With r²SCAN, we obtain for a pair made of substitutional strontium on the lanthanum site and substitutional aluminum on the lanthanum site (Sr_La–Al_La) in hexagonal lanthanum(III) oxide in P-3m1, no. 164 (charge -1, atom: Sr with 7 O at 2.40 to 2.83 Å, part of the defect) a Sr Bader charge q (ground state) of 1.57 e.